Computed values

With HSE06, we obtain for AgNa2AsS4 (space group Pmn21) (on the lattice of AgCu2AsS4) a calculated smallest direct gap of 2.151 eV.